Calculations on YAgF<sub>4</sub> (space group P4/mmm) with PBE0 yield a theoretical least direct gap of 5.59 eV, a density of 5.21 g/cm³ and an energy above competing phases of 20 meV/atom.

With HSE06, we obtain for LiNiRhF<sub>6</sub> (space group P4<sub>2</sub>nm) a free path beyond which half of the heat is carried at 300 K by the Boltzmann equation in HSE06 of 28.5 nm and a share of the heat-carrying phonons' scattering that is by four-phonon collisions at 300 K by the Boltzmann equation in HSE06 of 8.2 %.

With r2SCAN, we obtain for Sr<sub>4</sub>RhPt (space group C2/c) a magnetic moment of 0.00 μB/atom.

Calculations on the (001) Hf<sub>8</sub>C<sub>4</sub>N<sub>3</sub> surface (space group C2/m) with r2SCAN yield a surface energy of 1.86 J/m2.

Calculations on NiO6TeTi (space group P4_2nm, #102) with r2SCAN+U yield a theoretical least direct gap of 2.63 eV and a theoretical band gap with spin-orbit coupling of 2.53 eV.

With r2SCAN, we obtain for Co<sub>2</sub>FeSe<sub>4</sub> (space group C2/m) a formation energy of -0.30 eV/atom.

With r2SCAN, we obtain for the (331) surface of Tl2SeCl6 (space group Fm-3m) a surface energy of 0.09 J/m2.

Calculations on CaB<sub>2</sub>C<sub>6</sub> (space group Fmm2) with Boltzmann equation in r2SCAN yield a share of the lattice thermal conductivity that is tunnelling between modes at 300 K by the Boltzmann equation in r2SCAN of 1.00 %, a ratio of the best direction's lattice thermal conductivity to the worst's at 300 K by the Boltzmann equation in r2SCAN of 8.22, a lattice thermal conductivity in its worst direction at 300 K by the Boltzmann equation in r2SCAN of 10.15 W/(m K), a mean width of the phonons, as a share of their frequency, in r2SCAN at 300 K of 0.9 % and a mean lattice thermal conductivity in r2SCAN at 300 K of 55.45 W/(m K).

Calculations on SrMnAsF (space group P4/nmm) with HSE06 yield a theoretical band gap of 1.85 eV.

Calculations on In2SnTe (space group I-42d) with HISS yield a theoretical band gap by HISS of 0.49 eV and a theoretical excess of the least direct gap over the band gap by HISS of 0.00 eV.

With anisotropic Eliashberg theory in r2SCAN, we obtain for CsPb<sub>12</sub> (space group I4/mmm) a superconducting temperature by anisotropic Eliashberg theory in r2SCAN of 5.2 K.

With Boltzmann equation in r2SCAN, we obtain for LuAgTe<sub>2</sub> (space group P3m1) a share of the lattice thermal conductivity that is tunnelling between modes at 300 K by the Boltzmann equation in r2SCAN of 14.49 %, a ratio of the best direction's lattice thermal conductivity to the worst's at 300 K by the Boltzmann equation in r2SCAN of 1.44, a lattice thermal conductivity in its worst direction at 300 K by the Boltzmann equation in r2SCAN of 0.64 W/(m K), a mean width of the phonons, as a share of their frequency, at 300 K by the Boltzmann equation in r2SCAN of 7.20 % and a mean lattice thermal conductivity in r2SCAN at 300 K of 0.825 W/(m K).

With PBEsol, we obtain for ScZrBi (space group I4/mmm) a volume of 23.4 Å³/atom.

Calculations on the (110) YScSiO<sub>5</sub> surface (space group C2/c) with r2SCAN yield a surface energy of 1.18 J/m2.

With r2SCAN+rVV10, we obtain for SrSc<sub>2</sub>O<sub>2</sub> (space group I4/mmm) a ratio of the second-greatest to the greatest of the three principal plasma energies of 1, a share of sunlight that a flat surface absorbs of 57 %, a transmittance of daylight through a film 10 nm thick of 66 %, a plasmonic quality −ε1/ε2 at 1550 nm of 1.77, a reflectance at 1550 nm of 75 % and a contrast of the reflectance between polarisations at 1550 nm of 31 points.

With HSEsol, we obtain for Mg2CdZn2Se5 (space group Imm2) (remark: without LO-TO splitting) a highest zone-center phonon of 311 cm-1.